Computed values

Task: estimate the HSE06 result for YCrO4 in I41/amd.
Answer: maximum spin magnetic moment on a single atom 0.992 Bohr magnetons

Task: estimate the PET-OMat-S (machine-learned potential) result for Ni2Ta3 in I4/mmm, tetragonal.
Answer: stiffness matrix element C44 82.73 GPa and Poisson's ratio from the Hill-averaged bulk and shear moduli 0.398